| formula | system | method | remark | e33 [C m⁻²] | e31 [C m⁻²] | e32 [C m⁻²] | e15 [C m⁻²] | e24 [C m⁻²] |
|---|---|---|---|---|---|---|---|---|
| polar orthorhombic ZrO2 containing Sn on 6.25% of cation sites and uncompensated V_O on 3.12% of O sites | stress-free, one quasi-random Zr30Sn2O62 cell, single domain, axis 1 the long one and 3 along the polarization as counted from fluorite | r²SCAN+rVV10 | not checked against measurements | -1.38 | -1.82 | -2.12 | -0.34 | 0.68 |